First-principles data

| compound | system | method | remark | result |
|---|---|---|---|---|
| reaction in which H2SO5 in water oxidizes the germanium–silicon bond of the SiGe model cluster GeH3-SiH3 | 3 further explicit waters, etchant at 1 mol/L, its parts already together, one-step oxidation | PBE0-D3(BJ)/SMD//B3LYP-D4 | this method missed its lab check; ωB97M-V's barriers for Ge and SiGe are far above those from measured etch rates | Gibbs energy barrier at 25 °C (largest rise from the reactants or any minimum reached first) 114.9 kJ/mol; log10 of the Eyring rate per bond in s⁻¹ (25 °C, 1 mol/L of preassociated etchant) -7.3 |
| aqueous cleavage of the In-O bond of In(OH)2(H2O)-OZn(OH)(H2O)2 (a cluster model of an oxide of In, Ga, Zn or Sn, such as IGZO or ITO) by water | 3 further explicit waters, in pure water, hydrolysis | LC-ωPBE-D3(BJ)/SMD//B3LYP-D4 | this method missed its lab check; the metal has fewer neighbors than in many solids, so may react far more easily than its film; the metal may hold too few waters; ωB97M-V's barriers on metals are below measured ones; forms with a further bridge, which can be much lower, were left out | Gibbs energy barrier at 25 °C (largest rise from the reactants or any minimum reached first) 36.9 kJ/mol; log10 of the Eyring rate per bond in s⁻¹ (25 °C, in pure water) 6.3 |
| hydrolysis of the Ge–O bond of Ge(OH)3-OSiH3 (a cluster model of SiGe oxide) in aqueous solution | 2 further explicit waters, in pure water, associative path | r2SCAN-D4/SMD//B3LYP-D4 | this method missed its lab check | Gibbs energy barrier at 25 °C (largest rise from the reactants or any minimum reached first) 41.6 kJ/mol; log10 of the Eyring rate per bond in s⁻¹ (25 °C, in pure water) 5.5 |
| the aqueous oxidation of the Al-N bond of Al(OH)2(H2O)-NH2 (a cluster model of AlN) by H2O2 | 3 further explicit waters, etchant at 1 mol/L, multistep oxidation | r2SCAN-D4/SMD//B3LYP-D4 | this method missed its lab check; the metal has fewer neighbors than in many solids, so may react far more easily than its film; the metal may hold too few waters; ωB97M-V's barriers on metals are below measured ones | Gibbs energy barrier at 25 °C (largest rise from the reactants or any minimum reached first) 101.2 kJ/mol; log10 of the Eyring rate per bond in s⁻¹ (25 °C, 1 mol/L of etchant) -4.9 |
| the aqueous cleavage of the Ge-H bond of Ge(GeH3)(SiH3)2-H (a cluster model of SiGe) by OH⁻ | 3 further explicit waters, etchant at 1 mol/L, direct path with no adduct | PBE0-D3(BJ)/SMD//B3LYP-D4 | this method missed its lab check; ωB97M-V's barriers for Ge and SiGe are far above those from measured etch rates | Gibbs energy barrier at 25 °C (largest rise from the reactants or any minimum reached first) 129.1 kJ/mol; log10 of the Eyring rate per bond in s⁻¹ (25 °C, 1 mol/L of etchant) -9.8 |
| aqueous cleavage of the Si-Si bond of Si(OH)3-SiH2PH2 (a cluster model of phosphorus-doped silicon) by F⁻ | 3 further explicit waters, etchant at 1 mol/L, an alternative to the lowest path found, associative path | PBE0-D3(BJ)/SMD//B3LYP-D4 | this method missed its lab check | Gibbs energy barrier at 25 °C (largest rise from the reactants or any minimum reached first) 48.9 kJ/mol |
| the aqueous cleavage of the Si-O bond of Si(OH)2F-OSi(OH)3 (a cluster model of SiO2) by H3PO4 | no further explicit waters, etchant at 1 mol/L, associative path | r2SCAN-D4/SMD//B3LYP-D4 | this method missed its lab check | Gibbs energy barrier at 25 °C (largest rise from the reactants or any minimum reached first) 59.3 kJ/mol; log10 of the Eyring rate per bond in s⁻¹ (25 °C, 1 mol/L of etchant) 2.4 |
| the aqueous oxidation of the Si-Si bond of SiHF2-SiH3 (a cluster model of silicon) by H2O2 with HCl | 3 further explicit waters, etchant at 1 mol/L, its parts already together, an alternative to the lowest path found, one-step oxidation | ωB97M-V/SMD//B3LYP-D4 | this method missed its lab check | Gibbs energy barrier at 25 °C (largest rise from the reactants or any minimum reached first) 82.9 kJ/mol |
| Si-O bond-breaking step in wet etching of SiO2 (modeled by the Si(OH)3-OSi(OH)2F cluster) by liquid water | 3 further explicit waters, in pure water, associative path | r2SCAN-D4/SMD//B3LYP-D4 | this method missed its lab check | Gibbs energy barrier at 25 °C (largest rise from the reactants or any minimum reached first) 73.0 kJ/mol; log10 of the Eyring rate per bond in s⁻¹ (25 °C, in pure water) 0.0 |
| aqueous Zr(OH)3-OZr(OH)3 + OH⁻ reaction (Zr–O cleavage, ZrO2 cluster model) | 3 further explicit waters, etchant at 1 mol/L, hydrolysis | LC-ωPBE-D3(BJ)/SMD//B3LYP-D4 | this method missed its lab check; the metal has fewer neighbors than in many solids, so may react far more easily than its film; the metal may hold too few waters; ωB97M-V's barriers on metals are below measured ones; forms with a further bridge, which can be much lower, were left out | Gibbs energy barrier at 25 °C (largest rise from the reactants or any minimum reached first) 47.7 kJ/mol; log10 of the Eyring rate per bond in s⁻¹ (25 °C, 1 mol/L of etchant) 4.4 |
| the aqueous cleavage of the Si-N bond of SiF3-NHSi(CH3)3 (a cluster model of SiCN) by acid hydrolysis with H3O⁺ | 3 further explicit waters, etchant at 1 mol/L, associative path | ωB97M-V/SMD//B3LYP-D4 | this method missed its lab check; probably too high, as the hydronium must stay beside the bond; ωB97M-V's Si-N barriers are far below those from measured etch rates | Gibbs energy barrier at 25 °C (largest rise from the reactants or any minimum reached first, even off the path) 54.8 kJ/mol; log10 of the Eyring rate per bond in s⁻¹ (25 °C, 1 mol/L of etchant) 3.2 |
| H3O⁺-assisted hydrolysis of Si(CH3)(OH)2–OSiH3 (a cluster mimicking low-k organosilica) at the Si–O bond in water | 6 further explicit waters, etchant at 1 mol/L, associative path | LC-ωPBE-D3(BJ)/SMD//B3LYP-D4 | this method missed its lab check; probably too high, as the hydronium must stay beside the bond | Gibbs energy barrier at 25 °C (largest rise from the reactants or any minimum reached first) 78.6 kJ/mol; log10 of the Eyring rate per bond in s⁻¹ (25 °C, 1 mol/L of etchant) -1.0 |
| Si-H scission by HF2⁻ (aq., SiH(GeH3)(OH)-H cluster for SiGe) | 3 further explicit waters, etchant at 1 mol/L, associative path | ωB97M-V/SMD//B3LYP-D4 | this method missed its lab check | Gibbs energy barrier at 25 °C (largest rise from the reactants or any minimum reached first) 57.8 kJ/mol; log10 of the Eyring rate per bond in s⁻¹ (25 °C, 1 mol/L of etchant) 2.7; log10 of the second-order Eyring rate constant per bond in L mol⁻¹ s⁻¹ (25 °C, dilute limit) 2.7 |
| aqueous etch step in which HF breaks the Si-N bond of SiF2-NH in silicon nitride modeled as the ring cluster SiF2NH(SiH2NH) | 3 further explicit waters, etchant at 1 mol/L, an alternative to the lowest path found, associative path | ωB97M-V/SMD//B3LYP-D4 | this method missed its lab check; ωB97M-V's Si-N barriers are far below those from measured etch rates | Gibbs energy barrier at 25 °C (largest rise from the reactants or any minimum reached first) 38.0 kJ/mol |
| etch reaction of GeH(GeH3)(OH)-GeH3 with N(CH3)4⁺/OH⁻ (germanium cluster model, Ge-Ge bond breaking, aqueous) | 3 further explicit waters, etchant at 1 mol/L, its parts already together, associative path | ωB97M-V/C-PCM//B3LYP-D4 | this method missed its lab check; ωB97M-V's barriers for Ge and SiGe are far above those from measured etch rates | Gibbs energy barrier at 25 °C (largest rise from the reactants or any minimum reached first) 53.2 kJ/mol; log10 of the Eyring rate per bond in s⁻¹ (25 °C, 1 mol/L of preassociated etchant) 3.5 |
| Si–Si bond oxidation in SiH(SiH3)2-SiH3 (Si cluster model) by aqueous HO2⁻ | no further explicit waters, etchant at 1 mol/L, an alternative to the lowest path found, multistep oxidation | ωB97M-V/SMD//B3LYP-D4 | this method missed its lab check; rough, as a constrained structure stands in for a saddle; with so few waters the barrier may be far off | Gibbs energy barrier at 25 °C (largest rise from the reactants or any minimum reached first) 30.4 kJ/mol |
| F⁻ attack on the germanium model cluster GeH2(GeH3)-GeH3 with Ge–Ge bond rupture in aqueous solution | 1 further explicit water, etchant at 1 mol/L, an alternative to the lowest path found, direct path with no adduct | ωB97M-V/SMD//B3LYP-D4 | this method missed its lab check; rough, as a constrained structure stands in for a saddle; with so few waters the barrier may be far off; ωB97M-V's barriers for Ge and SiGe are far above those from measured etch rates | Gibbs energy barrier at 25 °C (largest rise from the reactants or any minimum reached first) 123.7 kJ/mol |
| Al–N bond cleavage in Al(OH)F(H2O)-NHAl(OH)2(H2O) (a cluster model of AlN) by HF in aqueous solution | 3 further explicit waters, etchant at 1 mol/L, a path on which the metal first binds the new group | ωB97M-V/C-PCM//B3LYP-D4 | this method missed its lab check; the metal has fewer neighbors than in many solids, so may react far more easily than its film; the metal may hold too few waters; ωB97M-V's barriers on metals are below measured ones; forms with a further bridge, which can be much lower, were left out | Gibbs energy barrier at 25 °C (largest rise from the reactants or any minimum reached first) 59.9 kJ/mol; log10 of the Eyring rate per bond in s⁻¹ (25 °C, 1 mol/L of etchant) 2.3 |
| Si-Si bond-breaking attack of HF2⁻(aq) on the Si(SiH3)F2-SiH3 cluster model of silicon | no further explicit waters, etchant at 1 mol/L, associative path | r2SCAN-D4/SMD//B3LYP-D4 | this method missed its lab check; with so few waters the barrier may be far off | Gibbs energy barrier at 25 °C (largest rise from the reactants or any minimum reached first) 54.3 kJ/mol; log10 of the Eyring rate per bond in s⁻¹ (25 °C, 1 mol/L of etchant) 3.3 |
| Si-Si bond-breaking attack of HF2⁻(aq) on the Si(SiH3)(OH)2-SiH3 cluster model of silicon | 1 further explicit water, etchant at 1 mol/L, associative path | LC-ωPBE-D3(BJ)/SMD//B3LYP-D4 | this method missed its lab check; with so few waters the barrier may be far off | Gibbs energy barrier at 25 °C (largest rise from the reactants or any minimum reached first) 77.1 kJ/mol; log10 of the Eyring rate per bond in s⁻¹ (25 °C, 1 mol/L of etchant) -0.7 |
| aqueous cleavage of the Si-C bond of SiH-CH2 at a corner of the cage Si4(CH2)6, whose other corners bear H (a cluster model of SiC) by water | 3 further explicit waters, in pure water, an alternative to the lowest path found, direct path with no adduct | ωB97M-V/C-PCM//B3LYP-D4 | this method missed its lab check | Gibbs energy barrier at 25 °C (largest rise from the reactants or any minimum reached first) 234.5 kJ/mol |
| the aqueous cleavage of the Si-Si bond of SiF3-SiH3 (a cluster model of silicon) by water (helped by NH3) | 3 further explicit waters, etchant at 1 mol/L, associative path | ωB97M-V/C-PCM//B3LYP-D4 | this method missed its lab check | Gibbs energy barrier at 25 °C (largest rise from the reactants or any minimum reached first) 73.9 kJ/mol; log10 of the Eyring rate per bond in s⁻¹ (25 °C, 1 mol/L of etchant) -0.1 |
| Ga–O bond cleavage in GaF2(H2O)-OGa(OH)2(H2O) (a cluster model of Ga2O3) by H3PO4 in aqueous solution | 3 further explicit waters, etchant at 1 mol/L, an alternative to the lowest path found, a path on which the metal first binds the new group | LC-ωPBE-D3(BJ)/SMD//B3LYP-D4 | this method missed its lab check; the metal has fewer neighbors than in many solids, so may react far more easily than its film; the metal may hold too few waters; ωB97M-V's barriers on metals are below measured ones; forms with a further bridge, which can be much lower, were left out | Gibbs energy barrier at 25 °C (largest rise from the reactants or any minimum reached first) 39.3 kJ/mol |
| breaking of the Si–O bond of Si(CH3)2–O by the OH⁻ ion in aqueous solution, in the Si(CH3)2O(SiH2O) ring representing a low-k organosilicate | 3 further explicit waters, etchant at 1 mol/L, direct path with no adduct | ωB97M-V/SMD//B3LYP-D4 | this method missed its lab check | Gibbs energy barrier at 25 °C (largest rise from the reactants or any minimum reached first) 36.9 kJ/mol; log10 of the Eyring rate per bond in s⁻¹ (25 °C, 1 mol/L of etchant) 6.3; log10 of the second-order Eyring rate constant per bond in L mol⁻¹ s⁻¹ (25 °C, dilute limit) 6.3 |
| the aqueous cleavage of the Ti-N bond of TiF3-NH2 (a cluster model of the oxidised surface of a nitride of Ti) by H3PO4 | 3 further explicit waters, etchant at 1 mol/L, an alternative to the lowest path found, a path on which the metal first binds the new group | ωB97M-V/SMD//B3LYP-D4 | this method missed its lab check; the metal has fewer neighbors than in many solids, so may react far more easily than its film; the metal may hold too few waters; ωB97M-V's barriers on metals are below measured ones | Gibbs energy barrier at 25 °C (largest rise from the reactants or any minimum reached first) 50.6 kJ/mol |
| the aqueous cleavage of the Ge-H bond of Ge(SiH3)3-H (a cluster model of SiGe) by OH⁻ with N(CH3)4⁺ | 3 further explicit waters, etchant at 1 mol/L, its parts already together, a second alternative to the lowest path found, associative path | ωB97M-V/SMD//B3LYP-D4 | this method missed its lab check; ωB97M-V's barriers for Ge and SiGe are far above those from measured etch rates | Gibbs energy barrier at 25 °C (largest rise from the reactants or any minimum reached first) 124.0 kJ/mol |
| aqueous W-O scission with F⁻ as the etching species (WO2(OH)-OWO2OH cluster for WO3) | 3 further explicit waters, etchant at 1 mol/L, a path on which the metal first binds the new group | DLPNO-CCSD(T)/CBS//B3LYP-D4 plus ωB97M-V/SMD solvation | this method missed its lab check; rough, as its top isn't a saddle; the metal has fewer neighbors than in many solids, so may react far more easily than its film; the metal may hold too few waters; ωB97M-V's barriers on metals are below measured ones; forms with a further bridge, which can be much lower, were left out | Gibbs energy barrier at 25 °C (largest rise from the reactants or any minimum reached first) 47.7 kJ/mol; log10 of the Eyring rate per bond in s⁻¹ (25 °C, 1 mol/L of etchant) 4.4 |
| Si-N bond breaking by H2O (H3PO4-assisted, aqueous, Si3N4 cluster model Si(OH)3-NHSiF3) | 3 further explicit waters, etchant at 1 mol/L, associative path | LC-ωPBE-D3(BJ)/SMD//B3LYP-D4 | this method missed its lab check; ωB97M-V's Si-N barriers are far below those from measured etch rates | Gibbs energy barrier at 25 °C (largest rise from the reactants or any minimum reached first) 73.4 kJ/mol; log10 of the Eyring rate per bond in s⁻¹ (25 °C, 1 mol/L of etchant) -0.1 |
| aqueous SiF3-Ge(SiH3)3 + OH⁻ reaction (Si–Ge cleavage, SiGe cluster model) | 3 further explicit waters, etchant at 1 mol/L, associative path | ωB97M-V/C-PCM//B3LYP-D4 | this method missed its lab check; rough, as its top isn't a saddle; ωB97M-V's barriers for Ge and SiGe are far above those from measured etch rates | Gibbs energy barrier at 25 °C (largest rise from the reactants or any minimum reached first) 38.6 kJ/mol; log10 of the Eyring rate per bond in s⁻¹ (25 °C, 1 mol/L of etchant) 6.0 |
| Si–O scission (cluster: Si(CH3)(OH)2-OSiH3, model for: low-k SiCOH, etchant: aq. F⁻) | no further explicit waters, etchant at 1 mol/L, associative path | ωB97M-V/C-PCM//B3LYP-D4 | this method missed its lab check; with so few waters the barrier may be far off | Gibbs energy barrier at 25 °C (largest rise from the reactants or any minimum reached first) 36.6 kJ/mol; log10 of the Eyring rate per bond in s⁻¹ (25 °C, 1 mol/L of etchant) 6.4 |
| HF attack on the Hf-O bond of the cluster Hf(OH)3-OZr(OH)3 representing doped or mixed HfO2, aqueous phase | 3 further explicit waters, etchant at 1 mol/L, an alternative to the lowest path found, a path on which the metal first binds the new group | r2SCAN-D4/SMD//B3LYP-D4 | this method missed its lab check; the metal has fewer neighbors than in many solids, so may react far more easily than its film; the metal may hold too few waters; ωB97M-V's barriers on metals are below measured ones; forms with a further bridge, which can be much lower, were left out | Gibbs energy barrier at 25 °C (largest rise from the reactants or any minimum reached first) 45.5 kJ/mol |
| HF2⁻-mediated aqueous cleavage, with NH4⁺, of the Si-Si bond of SiHF-Si on a cage edge, in a ten-atom silicon cluster model capped with H mimicking a (100) face | 3 further explicit waters, etchant at 1 mol/L, its parts already together, associative path | PBE0-D3(BJ)/SMD//B3LYP-D4 | this method missed its lab check | Gibbs energy barrier at 25 °C (largest rise from the reactants or any minimum reached first) 67.9 kJ/mol; log10 of the Eyring rate per bond in s⁻¹ (25 °C, 1 mol/L of preassociated etchant) 0.9 |